Calculated properties

Within r²SCAN, monoclinic Au2CuAl (space group C2/m, monoclinic) is found to have an absorption of a small sphere in water (400 to 700 nm) of 21 μm²/μm³ and an absorption of a small sphere in water (700 to 1350 nm) of 2.9 μm²/μm³.

Within r²SCAN, tetragonal SrIrSn5 (space group P4/mmm, tetragonal) is found to have an absorption of a small sphere in water (400 to 700 nm) of 12 μm²/μm³ and an absorption of a small sphere in water (700 to 1350 nm) of 4.3 μm²/μm³.